{"formula": "CuHgPCl", "sg": "Cmmm", "xc": "r²SCAN+rVV10", "ΔHf [eV/atom]": -0.35}
{"formula": "NbMoO2", "sg": "Pmn2_1", "xc": "DFT-r2SCAN", "ΔHf [eV/atom]": -1.96}
{"formula": "Cu4Fe2O5", "sg": "Pc", "xc": "r²SCANh", "ΔHf [eV/atom]": -1.03}
{"formula": "HfZr4C4", "sg": "P-1", "xc": "DFT-r2SCAN", "ΔHf [eV/atom]": -0.97}
{"formula": "MgTi4Mn2", "sg": "I4/mmm", "xc": "DFT-r2SCAN", "ΔHf [eV/atom]": 0.00}
{"formula": "Mg2NbN3", "sg": "P4_2/mnm", "xc": "DFT-r2SCAN", "ΔHf [eV/atom]": -1.06}
{"formula": "K2SiC23N(PF6)F6", "sg": "P1", "xc": "r²SCAN+rVV10", "ΔHf [eV/atom]": -1.25}
{"formula": "Heusler ScNi2Sn", "sg": "Fm-3m", "xc": "DFT-r2SCAN", "ΔHf [eV/atom]": -0.54}